DFT results

## InGaZnO4 with an amorphous structure, O atom (bonded to 3 In; 3.04 Å from the defect) at an O vacancy holding one H (charge +1; as H on metal; the missing O was bonded to 2 In and 1 Ga; nearest metals Ga at 1.9 Å, In at 2.1 Å, In at 2.7 Å, In at 3.5 Å and In at 3.6 Å)
HSE06 on r2SCAN geometries results
remark: such values missed their lab check; a learned potential made the glass
quadrupole coupling C_Q of ¹⁷O: 5.96 MHz